DFT results

## one magnesium atom on free-standing monolayer 1H-TaS₂ with oxygen in place of one sulfur of the upper face, at the first-order saddle point of the penetration path
rev-vdW-DF2 results
nearest-neighbour Mg–Ta distance: 3.21 Å
sheet deformation energy: 5.11 eV